r²SCAN+rVV10 with HSE06 band edges run on rock-salt lead monoselenide, interstitial P atom, in the growth that favours it most, with chemical potentials relative to the elements of 0 eV for P (remark: a lower state may be missing; not checked against measurements) finished: E_f(q = +3, EF = E_VBM) = 1.92 eV, E_f(q = +2, EF = E_VBM) = 2.61 eV, E_f(q = 0, EF = E_VBM) = 2.64 eV, E_f(q = -1, EF = E_VBM) = 2.96 eV
r²SCAN-D4/SMD//B3LYP-D4 run on Si–O bond cleavage in Si(OH)3-OSiH3 (a cluster model of SiO2) by HF2⁻ in aqueous solution, 6 further explicit waters, etchant at 1 mol/L, associative path (remark: this method missed its lab check) finished: Gibbs free energy barrier at 25 °C (largest rise from the reactants or any preceding minimum) = 45.8 kJ mol⁻¹, log10 of the per-bond transition state theory rate in s⁻¹ at 25 °C in 1 M etchant = 4.8
rev-vdW-DF2 run on CH3CH(CH3)CH3* on Al/Cu-terminated η2-CuAl(001), Miller indices in the b < c < a setting finished: intra-adsorbate C–C bond length = 1.53 angstrom
PBEsol ΔSCF on r²SCAN+rVV10 geometries run on surface-hydroxylated (0001) α-Al2O3 (areal density of bridging OH = 15.3 nm⁻²), In atom (bonded to 3 N, and to O of the surface) of intact adsorbed In(NMe2)3, coverage 0.73 per nm² (remark: not checked against measurements) finished: core-level In 3d5/2 binding-energy shift (relative to In bonded to 3 N in gaseous In(NMe2)3) = -1.04 eV
rev-vdW-DF2 run on bare Ru(0001), band of the antisymmetric N-C stretch of CH3 bonded to N (mixed with the rock of CH3 bonded to N; the higher in wavenumber of 2 such; 4 modes per cell) at the reacting site after the step Ta(NMe2)5 → Ta(NMe2)4* + NMe2*, 1.0 nm² cell (remark: such values missed their lab check in r2SCAN+rVV10; the product may have lower forms) finished: intensity-weighted mean harmonic frequency = 1134 cm⁻¹
LAK on r²SCAN geometries run on beryllium-doped AlAs (F-43m) with a dopant concentration of 3.4×10²⁰ atoms/cm³ (1.56% of the aluminum replaced), periodic array of neutral dopants, at the undoped r2SCAN lattice, no spin-orbit coupling (remark: not checked against measurements) finished: Fermi level depth below the valence band maximum (undoped host, rigid-band approximation, same hole concentration) = 0.092 eV, rigid-band DOS at EF of the host at the same p-type carrier concentration = 5.5e+21 per eV per cm³
HSE06-D3(BJ)//r²SCAN+rVV10 run on GaN(10-10) surface with one terminal Ga-F bond per top-layer Ga and one terminal N-H bond per top-layer N, etch step *NH + HCl(g) → Cl (on 1 Ga) + *NH-H (HCl splitting its H-Cl bond), 0.99 nm² cell (remark: the product has a lower form) finished: theoretical electronic band gap of the product-adsorbed thin slab, with surface states included = 3.86 eV
RPBE on r²SCAN geometries run on clean monoclinic HfO2(-111) surface, one impact of a neutral 50 eV Ar atom, incident at 75° from the normal, on a line that passes 1.67 Å from Hf 0.9 Å below the top and 1.94 Å from O 0.4 Å below the top, slab at 0 K, at the moment of the greatest force on the projectile (remark: not checked against measurements; one trajectory, not a mean) finished: E_pot relative to the resting slab plus the isolated projectile = 6.53 eV
DD-PBE0 on HSE06 geometries run on monoclinic ZrO2 (space group P21/c), La on Zr's site next to a vacancy of O, charge 0, spin 1/2, on the O site with 3 Zr at a mean 2.09 Å, about C1 symmetry, nucleus: La with 7 O at 2.24 to 3.13 Å, part of the defect, 3.38 Å from the atom with the most spin (remark: hardly checked against measurements for such a metal; the isotropic part lacks core polarization) finished: ¹³⁹La Fermi contact hyperfine coupling = 334 MHz, anisotropic ¹³⁹La hyperfine coupling constant b (A∥ = a + 2b) = 39.3 MHz
r²SCAN-D4//ωB97X-D3(BJ) run on the gas-phase oxidative addition MoCp2 + GeH4 → MoH(GeH3)Cp2 (remark: the same calculation in ωB97M-V missed its lab check on activation energies) finished: enthalpy barrier at 298 K with respect to the free reactants on the triplet potential energy surface = 30.5 kJ mol⁻¹
r²SCAN + transition-state theory with a kT/h prefactor run on As dangling-bond defect (Ga2In back-bonded) in the near-interface region of the Al2O3/In0.5Ga0.5As(110) stack, 1.1 Å into the In0.5Ga0.5As from interface 2, the lower (110) face of In0.5Ga0.5As against Al2O3, total charge 0, reaction: As-H → bare As + H in a nearby bond (remark: one path at one site in one model; the products have a lower arrangement; not checked against measurements) finished: log10 of the backward rate constant in s⁻¹, including ZPE correction, at 125 °C = 8.8, log10 of the backward rate constant in s⁻¹, including ZPE correction, at 400 °C = 10.7
ωB97M-V/SMD//B3LYP-D4 run on cleavage of the Si(OH)F-Si back bond (the Si-Si bond) by aqueous HF and H3O⁺ on an edge of a ten-atom Si cluster capped with H, representing a Si(100) face, 3 further explicit waters, etchant at 1 mol/L, its parts already together, associative path (remark: this method missed its lab check) finished: gas-phase electronic contribution to ΔG‡ at 25 °C = 107.1 kJ mol⁻¹, continuum solvation contribution to the Gibbs energy of activation at 25 °C = -92.8 kJ mol⁻¹, ZPE part of the Gibbs barrier (25 °C) = 13.1 kJ mol⁻¹, thermal enthalpy part of the Gibbs energy barrier at 25 °C = 1.3 kJ mol⁻¹, −TΔS‡ at 25 °C = 53.1 kJ mol⁻¹